First-principles data

When a Cu-vacancy complex in α-titanium (in the lowest-energy configuration along its migration path) is calculated with PBEsol (remark: a rival form or path lies close; this method missed its lab check), the relaxation volume is -12.8 Å³.
We ran CCSD(T)//ωB97X-D3(BJ) on dissociative electron ionisation of an isolated MoCl₃Br molecule giving neutral MoCl₂Br, Cl⁺ and 2 outgoing electrons (remark: not checked against measurements; some of this molecule's thresholds have a large triples correction) and found that its thermochemical threshold energy at 0 K is 16.26 eV.
When a substitutional Mg impurity at the Al site in zinc-blende aluminum arsenide (optimal growth conditions for doping, Mg at -1.28 eV and Al at -1.19 eV on a chemical-potential scale where the pure elements are 0) is calculated with r2SCAN with HSE06 band edges (remark: not checked against measurements), the formation energy with Fermi level at valence band top (charge 0) is 1.22 eV, the formation energy with Fermi level at valence band top (charge -1) is 1.52 eV and the formation energy with Fermi level in mid gap is 0.48 eV.
We ran RPBE//r2SCAN+rVV10 on the reaction PH3(g) → PH2* + H* (dissociative adsorption) at the two atoms of one dimer (bare Ge and bare Ge) on clean Si(001)-(2×1) (2.36 nm² slab cell) (remark: not checked against measurements; the adsorbed state is at another site) and found that its adsorption energy before reaction (negative if bound) is -0.70 eV.